Computed values

[r2SCAN with spin–orbit coupling] TaSb2 (space group C2/m) (remark: The undoped crystal's own electrons and holes change the coefficient by 10 μV/K or more up to 10²⁰ per cm³ at 300 K, up to 10²¹ at 600 K and up to 10²¹ at 900 K, and the second set's often at heavier doping and lower temperature too. Those values, of which some even have their sign reversed, hang on the overlap, and on giving electrons and holes the same relaxation time. HSE06 gives these bands no gap): intrinsic σ/τ along the most conductive axis at 300 K = 40 ×10¹⁸ per Ω m s, intrinsic σ/τ along the most conductive axis at 600 K = 43 ×10¹⁸ per Ω m s, intrinsic σ/τ along the most conductive axis at 900 K = 48 ×10¹⁸ per Ω m s, undoped electrical conductivity over relaxation time along the second principal axis at 300 K = 35 ×10¹⁸ per Ω m s, undoped electrical conductivity over relaxation time along the second principal axis at 600 K = 39 ×10¹⁸ per Ω m s, undoped electrical conductivity over relaxation time along the second principal axis at 900 K = 44 ×10¹⁸ per Ω m s
[r2SCAN] orthorhombic O9Pb3Ti2Zr (space group Pmm2, #25): dω/dP of the highest-frequency phonon = -6.3 cm-1/GPa, mode Grüneisen parameter of the highest-frequency phonon = -0.61, K0 = 71 GPa
[r2SCAN+rVV10 and r2SCAN] trigonal MgTe2Zn (space group P3m1, #156): electron polaron coupling constant α = 0.383, electron polaron stabilization energy = 11 meV, m*_pol (electron) = 0.15 m0, dimensionless Fröhlich hole–phonon coupling constant = 0.870, hole-polaron binding energy Eb = 26 meV, hole effective mass including the polaron correction = 1.1 m0
[r2SCAN with spin–orbit coupling] hexagonal GaMgSm (space group P-62m, #189), electrons in the conduction band (remark: The undoped crystal's own electrons and holes change the coefficient by 10 μV/K or more up to 10²¹ per cm³ at 300 K, up to 10²¹ at 600 K and up to 10²¹ at 900 K, and the second set's often at heavier doping and lower temperature too. Those values hang on the overlap, and on giving electrons and holes the same relaxation time. r2SCAN can close a real gap. In the DFT code and without spin-orbit coupling, HSE06 gives these bands no gap): maximum PF/τ at 300 K = 7.3 ×10¹⁰ W/(m K² s), maximum PF/τ at 600 K = 21 ×10¹⁰ W/(m K² s), maximum PF/τ at 900 K = 27 ×10¹⁰ W/(m K² s)
[r2SCAN+U and HSE06] rhombohedral CrMgO12P3Ti (space group R3c, #161): position of the strongest infrared absorption band = 929 cm^-1, highest infrared intensity among the vibrational modes = 3981 km/mol, infrared intensity sum = 20600 km/mol, highest polar LO phonon frequency = 1286 cm^-1
[r2SCAN with spin–orbit coupling] orthorhombic Ag2BaSe4Si (space group I222, #23), electrons in the conduction band (remark: The undoped crystal's own electrons and holes change the coefficient by 10 μV/K or more up to 10¹⁸ per cm³ at 900 K, and the second set's often at heavier doping and lower temperature too. Those values hang on the gap, and on giving electrons and holes the same relaxation time. r2SCAN usually makes a gap too narrow. HSE06 gives these bands a gap of 1.23 eV): maximum PF/τ at 300 K = 2.9 ×10¹⁰ W/(m K² s), maximum PF/τ at 600 K = 10 ×10¹⁰ W/(m K² s), maximum PF/τ at 900 K = 20 ×10¹⁰ W/(m K² s)
[r2SCAN] MgPtSc2O6 (space group R-3), at 300 K: upper cut-off frequency enclosing 50% of the integrated spectral thermal conductivity κ(ω) = 76 cm^-1, upper cut-off frequency enclosing 90% of the integrated spectral thermal conductivity κ(ω) = 227 cm^-1
[r2SCAN+U] monoclinic Mo2Ni3O11Te (space group C2/m, #12), at 300 K: phonon thermal conductivity (κph) = 4.7 W/m-K, isotopically pure lattice thermal conductivity = 4.8 W/m-K, κL at 100 nm grain size = 3.2 W/m-K, thermal diffusivity of the lattice = 1.8 mm²/s, CV/V = 2.57 MJ/(m³ K), heat-capacity-weighted anharmonic phonon linewidth as a percentage of frequency = 1.7
[r2SCAN] rhombohedral Al2BaO7Sb2 (space group R32, #155), at 300 K: κL,a = 3.2 W/m-K, κL,b = 3.2 W/m-K, c-axis lattice thermal conductivity = 2.1 W/m-K
[r2SCAN+U and HSE06] Cs2KMnF6 (space group I4/mmm): highest polar LO phonon frequency = 597 cm^-1
[r2SCAN] 2H-zinc monosulfide, at 600 K: median mean free path Λ of thermal energy carriers = 140 nm, median group velocity of heat-carrying phonons = 2.7 km s⁻¹, median relaxation time of heat-carrying phonons = 44 ps
[r2SCAN+rVV10] monoclinic BiCrSe3 (space group P2_1/m, #11), at 300 K: size of cubic forces relative to harmonic forces in per cent for classical thermal motion = 18, four-phonon share of heat-carrying phonon scattering in per cent = 5, coherence contribution to lattice thermal conductivity in percent = 2
[r2SCAN+rVV10 and r2SCAN] AgInSnSe4 (space group I-4) (remark: signs depend on the cell's orientation): piezoelectric modulus e14 = 0.20 C m⁻², piezoelectric modulus e15 = 0.05 C m⁻², piezoelectric modulus e31 = 0.04 C m⁻², piezoelectric modulus e36 = 0.21 C m⁻²
[r2SCAN] tetragonal AlGaSe4Zn (space group I-4, #82), at 600 K: phonon thermal conductivity (κph) = 4.0 W/m-K, isotopically pure lattice thermal conductivity = 4.1 W/m-K, κL at 100 nm grain size = 2.5 W/m-K, thermal diffusivity of the lattice = 2.4 mm²/s, CV/V = 1.68 MJ/(m³ K), heat-capacity-weighted anharmonic phonon linewidth as a percentage of frequency = 1.9
[HSE06 with spin–orbit coupling] monoclinic Ba2S4Sn (space group P2_1/c, #14), electrons in the conduction band: thermoelectric power (TEP) at 600 K with doping of 1e+18 per cubic centimetre = -490 μV/K, thermoelectric power (TEP) at 600 K with doping of 1e+19 per cubic centimetre = -295 μV/K, thermoelectric power (TEP) at 600 K with doping of 1e+20 per cubic centimetre = -127 μV/K, thermoelectric power (TEP) at 600 K with doping of 1e+21 per cubic centimetre = -46 μV/K
[PBEsol+U] CaNb3O8 (space group Cm): ε∞ = 5.06, lattice contribution to the static dielectric constant = 40.5, index of refraction = 2.25, double refraction = 0.149, normal-incidence reflectance below the band gap = 0.148, electronic polarisability = 23.6 Å³ per formula unit
[r2SCAN] tetragonal Bi2BrNdO4 (space group P4/mmm, #123), at 300 K: upper cut-off frequency enclosing 50% of the integrated spectral thermal conductivity κ(ω) = 55 cm^-1, upper cut-off frequency enclosing 90% of the integrated spectral thermal conductivity κ(ω) = 257 cm^-1
[r2SCAN and r2SCAN+rVV10] orthorhombic AgK2P (space group Cmcm, #63): static dielectric constant κ = 10.2
[r2SCAN+rVV10] orthorhombic CdCsGdTe3 (space group Cmcm, #63): average second-order on-site IFC of Cs atoms = 24 N/m, average second-order on-site IFC of Gd atoms = 87 N/m, average second-order on-site IFC of Cd atoms = 81 N/m, average second-order on-site IFC of Te atoms = 80 N/m
[r2SCAN] hexagonal B4Cd3O12Pb3 (space group P6_3/m, #176): ε∞ = 3.90, lattice contribution to the static dielectric constant = 27.4, index of refraction = 1.97, double refraction = 0.018, normal-incidence reflectance below the band gap = 0.107, electronic polarisability = 35.8 Å³ per formula unit
[r2SCAN] triclinic Ba2F18Mg7 (space group P-1, #2): highest polar LO phonon frequency = 618 cm^-1
[HSE06 with spin–orbit coupling] monoclinic F10SrZr2 (space group C2/c, #15), electrons in the conduction band: thermoelectric power (TEP) at 300 K with doping of 1e+18 per cubic centimetre = -673 μV/K, thermoelectric power (TEP) at 300 K with doping of 1e+19 per cubic centimetre = -475 μV/K, thermoelectric power (TEP) at 300 K with doping of 1e+20 per cubic centimetre = -276 μV/K, thermoelectric power (TEP) at 300 K with doping of 1e+21 per cubic centimetre = -87 μV/K
[r2SCAN with spin–orbit coupling] tetragonal AsBaCdF (space group P4/nmm, #129), hole transport: maximum PF/τ at 300 K = 8.8 ×10¹⁰ W/(m K² s), maximum PF/τ at 600 K = 26 ×10¹⁰ W/(m K² s), maximum PF/τ at 900 K = 42 ×10¹⁰ W/(m K² s)
[r2SCAN] orthorhombic C4NbTi3 (space group Cmmm, #65): minimum titanium–carbon bond distance d_min = 2.17 Å, minimum niobium–carbon bond distance d_min = 2.20 Å